Simulation summary

When Cu₃Au(111)/MgO(001) is calculated with r²SCAN+rVV10, the separation between the metal and substrate slabs is 2.70 Å.
We ran r²SCAN+rVV10 with HSE06 band edges on hexagonal NbAu₂(11-20) on an orthorhombic In₄Se₃(010) substrate (remark: this method failed a lab check: a barrier's change between two metals on one substrate) and found that its n-type SBH is 0.15 eV and its p-type SBH is 0.48 eV.
When D019 Ti₃Al(10-10) deposited on tetragonal Ca₄As₂O(001) is calculated with r²SCAN+rVV10 (remark: this method failed a lab check: work of separation), the ideal work of separation (W_sep) is 2.02 J m-2.
When rutile-type IrO₂(100) on an orthorhombic perovskite YScO₃(100) substrate is calculated with r²SCAN+rVV10 with HSE06 band edges (remark: this method failed a lab check: a barrier's change between two metals on one substrate), the n-type SBH is 3.42 eV and the p-type SBH is 2.88 eV.
When Pnma SrCaSn(100) on R-3c AlF3(01-12) is calculated with r²SCAN+rVV10 with HSE06 band edges, the valence-band offset (SrCaSn minus AlF₃) is 9.94 eV and the conduction-band offset (SrCaSn minus AlF₃) is -0.19 eV.
We ran r2SCAN meta-GGA on the InAs(001)–Rh₂P interface and found that its interface energy E_int is 1.15 J m-2.
When the InAsP (P content 37.5%)/AlGaSb (Al content 6.25%) heterojunction, strained to GaSb (001) is calculated with HSE06+SOC, the conduction-band offset (Al₀.₀₆₂₅Ga₀.₉₃₇₅Sb minus InAs₀.₆₂₅P₀.₃₇₅) is 0.734 eV, the valence-band offset (InAs₀.₆₂₅P₀.₃₇₅ minus Al₀.₀₆₂₅Ga₀.₉₃₇₅Sb) is -0.611 eV, the calculated Eg(InAs₀.₆₂₅P₀.₃₇₅) is 0.517 eV and the calculated Eg(Al₀.₀₆₂₅Ga₀.₉₃₇₅Sb) is 0.640 eV.
When MgAl₂S₄/ZrSe₃ bilayer is calculated with r²SCAN+rVV10, the interlayer binding energy is 14.19 meV Å⁻², the separation between the two sheets is 3.536 Å and the interface dipole potential step is -0.033 eV.
We ran r²SCAN+rVV10 on tetragonal Nb₅Se₄(110) deposited on fcc Cu(110) and found that its ideal work of separation (W_sep) is 1.73 J m-2, its smallest cross-interface atomic separation is 2.27 Å and its contact potential difference is -0.80 eV.
We ran r²SCAN+rVV10 on hexagonal MoS₂(0001) deposited on tetragonal AlGaAs₂(112) [zincblende (110)] and found that its ideal work of separation (W_sep) is 0.25 J m-2, its smallest cross-interface atomic separation is 3.43 Å and its interfacial dipole energy is 0.12 eV.
We ran r²SCAN+rVV10 on rhombohedral RbDyO₂(0001) deposited on tetragonal Bi₂O₂Te(101) and found that its ideal work of separation (W_sep) is 0.27 J m-2, its smallest cross-interface atomic separation is 3.09 Å and its interfacial dipole energy is -1.90 eV.
We ran r²SCAN+rVV10 on tetragonal HfH₂(112) deposited on cubic Ca₃SnO(100) (remark: this method failed a lab check: work of separation) and found that its ideal work of separation (W_sep) is 1.34 J m-2.